Calculated properties

The reaction O-H* + SiH4 → O-SiH3* + H2 on a-SiO₂ (4.1 OH/nm²) (1.45 nm² cell, gas at 10 Pa) was studied in transition-state theory on rev-vdW-DF2//r²SCAN+rVV10 (remark: this method missed its lab check on sticking probabilities; one patch of a glass that a learned potential made; the slab has a lower form), where its Arrhenius activation energy E_a with the adsorbed state as initial state, T = 250 °C equals 1.31 eV, its log10(k/s⁻¹) from the adsorbed state at 250 °C equals -1.9, its log10 k_r (reverse reaction, k_r in s⁻¹) at 250 °C equals -10.8 and its log10 of the probability of reaction per gas-surface collision at 250 °C equals -14.1. The reaction MoCl5 → MoCl4* + Cl* at a full inhibitor layer of p-toluidine (bound by toluidine → C7H8N* + ½ H2; 2.0 per nm²), less one molecule per cell, on bare W(110) surface (1.48 nm² cell, gas at 10 Pa) was studied in transition-state theory on rev-vdW-DF2//r²SCAN+rVV10 (remark: not checked against measurements; from a constrained structure, not a true saddle; with estimated vibrations), where its Arrhenius activation energy E_a with the adsorbed state as initial state, T = 400 °C equals 0.20 eV, its log10(k/s⁻¹) from the adsorbed state at 400 °C equals 11.7 and its log10 of the one-way (forward) rate per site in s⁻¹ at 400 °C, with no reverse reaction equals 4.1.